When C8H6N2S6 (space group P21/c) (at 1 GPa) is calculated with mTASK, the mean electron effective mass is 0.68 electron masses.